Calculated properties

Calculations on the third intermediate in the aqueous cleavage of the Si-N bond of Si(OSiH3)2(NH2)-NHSiH3 (a cluster model of silicon oxynitride) by HF with H3O⁺ (3 further explicit waters, etchant at 1 mol/L, its parts already together, associative path; at this point: adduct) with B3LYP-D4/C-PCM yield a distance between the central Si and the leaving N of 1.938 Å, a Si-F bond length (entering group) of 1.692 Å and an angle of the new bond relative to the bond to the leaving group of 89 °. With PBEsol ΔSCF on r2SCAN+rVV10 geometries, we obtain for a C atom (in C6H17N2OZr; bonded to 2 H, N and C; one of 2 alike) of the adsorbed product of the step O-Zr(NEtMe)3* + H2O → O-Zr(NEtMe)2(OH)* + HNEtMe (earlier: Zr(NEtMe)4 binds at O-H and loses NEtMe as HNEtMe) on amorphous InGaZnO4 with 6.9 OH per nm² (coverage 0.86 per nm²) (remark: not checked against measurements; one small patch, and a learned potential made the glass; the surface is metastable, as it has a lower form; the product may have lower forms) a core-level C 1s binding-energy shift (relative to C bonded to 2 H, N and C in gaseous Zr(NEtMe)4) of -0.29 eV. Calculations on CH2/(2×2)-O/Ir(111) with a quarter monolayer of fcc-site O (adsorbed without dissociation, 0.98/nm²) with vdW-DF2 (remark: not checked against measurements; partly dissociated, with a bond stretched by over 18%; at best metastable, as a reacted form is lower in r2SCAN+rVV10) yield an adsorption energy E_ads (negative = exothermic) of -3.57 eV. With r²SCAN, we obtain for Hf0.5Zr0.5O2 (polar orthorhombic Pca2₁) doped with La on 6.25% of the cation sublattice and charge-balanced by vacancies on 1.56% of O sites (one Hf15Zr15La2O63 quasi-random supercell as a single-domain (001) film, equibiaxial strain of -2%, Voigt axes set with 1 on the long axis and 3 on the polarization vector counted from the fluorite structure) (remark: not checked against measurements) a C11 of 403 GPa, a C22 of 361 GPa, a C33 of 396 GPa, a C23 of 144 GPa, a C13 of 134 GPa and a C12 of 169 GPa. Calculations on the etch step (*Si)2(*SiH)Si(NH2) + HF(g) + H2O(g) → (*Si)(*SiH)SiF(NH2) + *SiH + H2O(g) (HF breaking the Si-Si back bond, with H2O as the proton's relay) on dimerized Si(100)-(2×1) with one NH2 at the same end of every dimer in the row and one H at the opposite end (1.18 nm² slab model) with HSE06-D3(BJ)//r2SCAN+rVV10 with a ωB97M-V cluster correction (remark: r2SCAN+rVV10 missed its lab check on barriers) yield a forward barrier from the adsorbed state of 2.33 eV, an energy of the transition state with respect to the infinitely separated reactants of 1.09 eV and a reverse activation energy relative to the adsorbed products of 2.19 eV. With r²SCAN, we obtain for a Ga atom (neighbours O at 1.86, 1.86 and 1.88 Å; H at 1.60 Å; nearest metal Ga at 3.02 Å; 1.6 Å from the defect) at an O vacancy holding two H (charge 0; as two H on metals; the missing O was bonded to 3 Ga; nearest metals Ga at 1.8 Å, Ga at 2.0 Å, Ga at 2.4 Å, Ga at 2.8 Å and Zn at 3.2 Å) in a-In–Ga–Zn–O with cation ratio In:Ga:Zn = 1:4:1 (remark: not checked against measurements; a learned potential made the glass; with the core hole its sign may differ) an initial-state Ga 1s binding energy relative to the average for gallium in the defect-free film of 0.18 eV and a defect-induced initial-state shift in the Ga 1s binding energy of the same atom of 0.02 eV. Calculations on [Zn(SO4)(OH)(H2O)4]⁻(aq) (octahedral, singlet, ligand bound by 1 sulfuryl O; ligand, in any protonation state: sulfate) with B3LYP-D4/C-PCM with no outer waters yield a bond length from Zn to the ligand's sulfuryl O of 2.105 Å, a bond length R(Zn–OH) of 1.956 Å, a minimum Zn–O(H2O) bond distance of 2.208 Å and a longest Zn–O(H2O) bond of 2.235 Å. With rev-vdW-DF2//r2SCAN+rVV10, we obtain for the reaction O-H* + SnCl4 → O-SnCl3* + HCl on a-Si2N2O with NH2, OH and NH surface densities of 1.7, 3.4 and 3.4 nm⁻² (slab cell with a surface area of 1.18 nm²) (remark: r2SCAN+rVV10 missed its lab check on barriers; its edge-sharing tetrahedra may be unusually reactive; one patch of a glass that a learned potential made; the slab has a lower form) an activation energy Ea referenced to the adsorbed state of 0.86 eV and an energy of the transition state with respect to the separated reactants of -0.24 eV. With r2SCAN-D4//ωB97X-D3(BJ), we obtain for the gas-phase ion-pair formation e⁻ + AlMe(NMe2)2 → Al(NMe2)2⁺ + CH3⁻ + e⁻ (remark: not checked against measurements) a thermochemical threshold at 0 K of 9.86 eV. With B3LYP-D4/C-PCM with no outer waters, we obtain for [In(C2H7NO)(OH)(H2O)3]²⁺ dissolved in water (distorted octahedral, singlet, ligand bound by 1 alcohol OH and 1 amine N, protonated at coordinated alcohol O; ligand, in any protonation state: ethanolamine) a r(In–N_amine) of 2.241 Å, a bond length from In to the ligand's alcohol OH of 2.297 Å, a bond length R(In–OH) of 2.048 Å, a minimum In–O(H2O) bond distance of 2.254 Å and a longest In–O(H2O) bond of 2.269 Å. With r²SCAN, we obtain for interstitial O at the coherent interface of C54 TiSi2(001) with O-terminated α-quartz SiO2(0001) (most stable site, one solute atom per 0.59 nm², matched at 1:1 surface cells, rotated by 0.1°, SiO2 strained by -2.9% and -3.4%, with a the shortest axis and c the longest) (remark: an idealized interface, with no sites tried inside the SiO2) a minimum O-Si distance from the solute of 1.65 Å, a minimum O-Ti distance from the solute of 2.00 Å, an O solute charge from Bader analysis of -1.65 e and a site volume of the O solute from Voronoi tessellation of 11.9 Å3. With ωB97X-D3(BJ), we obtain for gaseous MoCp2Me (name: bis(cyclopentadienyl)(methyl)molybdenum) a shortest Mo–C bond length (central atom to ligand) of 2.222 Å, a longest Mo(center)–C(ligand) distance of 2.339 Å, a ∠(C–Mo–Cp_cent) of 106 ° and a θ(Cp-Mo-Cp) of 148 °. With PBE0-D3(BJ)//ωB97X-D3(BJ), we obtain for the reactant complex of the gas-phase reaction Ru(chd)(CO)2 + cyclo[NHSiH2NHSiH2] → RuH(cyclo[NSiH2NHSiH2])(chd)(CO)2 (singlet; second reactant: a molecular model of a silazane ring of two Si; surface modeled: silicon nitride; chd: 1,3-cyclohexadiene) (remark: not checked against measurements; a structure keeps a stray imaginary mode) an enthalpy relative to the separated reactants at 298 K of -129.1 kJ/mol. Calculations on CH2CHC adsorbed on Si-terminated TiSi(210) (axes b < c < a) with optB88-vdW//rev-vdW-DF2 (remark: the same calculation in rev-vdW-DF2 missed its lab check) yield an E_f (vs. CH4(g), H2(g)) of 2.96 eV. With transition-state theory with Eckart tunneling on ωB97M-V//ωB97X-D3(BJ), we obtain for the gas-phase oxidative addition Ni(CO)3 + CH3CH2I → Ni(C2H5)I(CO)3 (remark: this method missed its lab check on rates; may be far slower at low pressure; backside and radical paths weren't searched) a log₁₀ of the rate coefficient in cm³ molecule⁻¹ s⁻¹ at 100 °C in the high-pressure limit of -29.1, a log₁₀ of the rate coefficient in cm³ molecule⁻¹ s⁻¹ at 200 °C in the high-pressure limit of -26.0, a log₁₀ of the rate coefficient in cm³ molecule⁻¹ s⁻¹ at 300 °C in the high-pressure limit of -24.0 and a log₁₀ of the rate coefficient in cm³ molecule⁻¹ s⁻¹ at 400 °C in the high-pressure limit of -22.5. Calculations on the gas-phase dissociation InH(OEt) → In(OEt) + H with PBE0-D3(BJ)//ωB97X-D3(BJ) (remark: not checked against measurements) yield a 0 K bond dissociation energy of 0.88 eV. Calculations on the gas-phase dissociation PO(OMe) → PO + OCH3 with B2GP-PLYP-D3(BJ)//ωB97X-D3(BJ) (remark: not checked against measurements) yield a 0 K bond dissociation energy of 4.27 eV. Calculations on the etch step (*O)3Si(OH) + HF(g) + HF(g) → (*O)3SiF + HF(g) + H2O(g) (HF replacing OH, with a second HF as the proton's relay) on α-cristobalite SiO2(101) with 4.9 single silanols per nm² (1.63 nm² cell) with rev-vdW-DF2//r2SCAN+rVV10 (remark: not checked against measurements) yield a combined adsorption energy of the two reactant molecules before reaction (negative = exothermic) of -1.10 eV, a ΔE_rxn (separated reactants → separated products) of -0.30 eV, an energy of the adsorbed products relative to the separated reactants, before desorption of -1.63 eV and an energy change on desorption of both gaseous products of 1.32 eV. Calculations on the third transition state in the aqueous cleavage of the Si-O bond of SiF3-OSi(OH)2F (a cluster model of SiO2) by acid hydrolysis with H3O⁺ (3 further explicit waters, etchant at 1 mol/L, associative path; at this point: H transfer) with ωB97M-V/SMD//B3LYP-D4 yield a bond order (Wiberg) of the Si–O linkage to the departing fragment of 0.44, a central Si atomic charge (IAO) of 2.04 e and a charge of the departing O atom in the intrinsic atomic orbital basis of -0.92 e. With ωB97M-V/C-PCM//B3LYP-D4, we obtain for the aqueous cleavage of the Ge-N bond of Ge(OH)3-NHGeH3 (a cluster model of germanium oxynitride) by OH⁻ (3 extra explicit H2O, [etchant] = 1 M, associative pathway) (remark: this method missed its lab check) a ΔG(INT3, adduct) vs. separated reactants at 25 °C of 9.1 kJ/mol, a G(TS4) − G(separated reactants) for Ge-N cleavage at 25 °C of 19.7 kJ/mol and a Gibbs free energy of the product complex relative to the separated reactants at 25 °C of -7.9 kJ/mol. With transition-state theory on r2SCAN+rVV10, we obtain for one Xe atom in fluorosilicate glass (SiOF) with 7% F (modelled as Si36F8O68) (at one cell's bottleneck, in a ring of 11 Si and 11 O atoms, centred 1.55 Å from the nearest atom of the undisturbed glass, closest contact Xe to F 2.80 Å) (remark: not checked against measurements; the glass is a bond-switching model; uncertain by an order of magnitude or more; a real film may be far more permeable) a decadic logarithm of the gas permeability coefficient in mol·m⁻¹·s⁻¹·Pa⁻¹ for that cell at infinite dilution and 25 °C of -50.6, a decadic logarithm of the gas permeability coefficient in mol·m⁻¹·s⁻¹·Pa⁻¹ for that cell at infinite dilution and 200 °C of -37.3, a decadic logarithm of the gas permeability coefficient in mol·m⁻¹·s⁻¹·Pa⁻¹ for that cell at infinite dilution and 400 °C of -30.5 and a decadic logarithm of the gas permeability coefficient in mol·m⁻¹·s⁻¹·Pa⁻¹ for that cell at infinite dilution and 900 °C of -23.6. Calculations on an I atom (bonded to 4 F, and to Cu of the surface) of intact adsorbed IF5 on clean (111) surface of copper (areal coverage of 1.14 per square nanometer) with RPBE ΔSCF on r2SCAN+rVV10 geometries (remark: not checked against measurements; partly dissociated, with a bond stretched by over 18%) yield a ΔBE(I 3d5/2) vs. I bonded to 5 F in gas-phase IF5, after adding the work function Φ of the adsorbate-free surface of -6.00 eV. With rev-vdW-DF2, we obtain for C2H6 on Si-terminated NiSi2(111) (remark: this method missed its lab check on binding energies) a Gibbs adsorption energy within the harmonic approximation at 200 °C and 10 Pa of 0.75 eV, a Gibbs adsorption energy within the harmonic approximation at 300 °C and 10 Pa of 0.93 eV and a Gibbs adsorption energy within the harmonic approximation at 400 °C and 10 Pa of 1.11 eV. Calculations on a surface Ge atom (bonded to 3 Si; level with the surface's top heavy atom) of bare Si0.5Ge0.5(100), with buckled dimers (p(2×2)) with PBEsol ΔSCF on r2SCAN+rVV10 geometries (remark: one random arrangement of the alloy; a 3p hole stands in for the 3d one) yield a Ge 3d5/2 BE (vs. E_vac, one-point calibration to experiment) of 33.40 eV and a XPS chemical shift of Ge 3d5/2 from the substrate component of -0.52 eV. With PBEsol on rescaled r2SCAN geometries, we obtain for a freestanding 3.1 nm thick membrane with (111) surface orientation, made of Au (gold) [Fm-3m] (13 ML, T = 300 K, I ∥ [1-21]) (remark: not checked against measurements) a ballistic conductance per width G/W at -0.2 eV relative to the Fermi level of 32.8 G₀/nm, a ballistic conductance per width G/W at -0.1 eV relative to the Fermi level of 33.2 G₀/nm, a ballistic conductance per width G/W at +0.1 eV relative to the Fermi level of 33.9 G₀/nm and a ballistic conductance per width G/W at +0.2 eV relative to the Fermi level of 34.2 G₀/nm. With PBE0-D3(BJ), we obtain for gaseous Mo(NH2)5 a molecular dipole moment of 0.53 D, a HOMO eigenvalue of -6.22 eV, a computed H-L gap of 4.46 eV, a zero-point correction of 333.5 kJ/mol, a S⦵(298 K) of 417 J/(mol K) and a harmonic wavenumber of the strongest infrared band of 696 1/cm. With transition-state theory on r2SCAN+rVV10, we obtain for the reaction Si-C + H2O → Si-OH + H-C of one molecule with one Si-C bond in hydrogenated amorphous silicon carbide (SiC:H) with 42% H (modelled as Si40C44H60) (at one 1.9 Å bond picked for a low transition state, with the attacked Si bonded to 4 C, and the leaving C to 4 Si at angles of 86°, 121° and 122° to the bond) (remark: not checked against measurements; the glass is a bond-switching model; no tunnelling or back reaction) a log10(A/s⁻¹) at 25 °C (ZPE term included in A) of 14.1, an intrinsic rate constant at 400 °C with the molecule in place at the bond (log10 of the value in s⁻¹) of 2.3, a lg r at 400 °C (reaction frequency r per bond in s⁻¹, gas uptake equilibrated at 1 bar) of -2.8, a log10(A/s⁻¹) at 400 °C (ZPE term included in A) of 12.8, an intrinsic rate constant at 900 °C with the molecule in place at the bond (log10 of the value in s⁻¹) of 6.4 and a lg r at 900 °C (reaction frequency r per bond in s⁻¹, gas uptake equilibrated at 1 bar) of 0.8. With PBEsol, we obtain for the (120) twin interface in TiSi2 (C54 structure) (axes ordered a < b < c) (remark: not checked against measurements; a lower structure may exist) a grain boundary energy per unit area of 1.310 J/m². With DD-PBE0 on HSE06 geometries, we obtain for a hafnium–oxygen divacancy in baddeleyite-type hafnium oxide (charge -3, spin 1/2, on the O site with 3 Hf at a mean 2.08 Å, about C1 symmetry, nucleus: O with 4 Hf at 2.12 to 2.26 Å, 4.88 Å from the atom with the most spin) an a_iso(¹⁷O) of -7.91 MHz, a uniaxial hyperfine constant b of the oxygen-17 nucleus (A∥ = a + 2b) of -1.15 MHz and a ∫(ρ↑ − ρ↓) dV over the atom's Voronoi cell of 0.010 electrons. With RPBE//rev-vdW-DF2, we obtain for the reaction CH3CH2CH3* → CH3CHCH3* + H* on Al-terminated γ-TiAl(110) an ETS − E(gas-phase reactant) of 1.95 eV. Calculations on a freestanding 0.43 nm thick membrane with (110) surface orientation, made of Al3Sc (scandium trialuminide) [Pm-3m] (conduction along [001] at 300 K, decomposed by atomic-sphere projection, 3 layers of atoms, each face ending in aluminum) with r²SCAN (remark: magnetic here, unlike the bulk, perhaps spuriously; functionals differ widely on its moments) yield a G_layer/G_total (ballistic, layer 1 from the top, Al) of 17.4 % and a G_layer/G_total (ballistic, layer 2 from the top, Al/Sc) of 65.1 %. With PBEsol, we obtain for scandium-doped wurtzite AlN (41.7% of cation sites) ((0001) film, +1% biaxial strain, one Al28Sc20N48 SQS, single-domain) (remark: not checked against measurements) a C11 of 281 GPa, a C12 of 154 GPa, a C13 of 138 GPa, a C33 of 117 GPa and a C44 of 110 GPa.